clean molybdenum (110) versus OH-terminated amorphous SiO₂ (4.1 OH/nm²), initial uptake of MoOF4 after the inhibitor (dimethylamino)trimethylsilane (100 Pa; a layer with a one-molecule gap in each cell wherever it stays), precursor at 10 Pa by transition-state theory on optB88-vdW//r2SCAN+rVV10 (no better than guessing on published processes) (remark: r2SCAN+rVV10 missed its lab check on sticking probabilities; first steps on ideal surfaces, not a film's selectivity; one patch of a glass that a learned potential made; the slab has a lower form; this approach missed its lab check on selectivity; uptake on Mo(110) may be too high) -> log10 of the Mo(110)/SiO₂ uptake rate ratio at 250 °C 5.7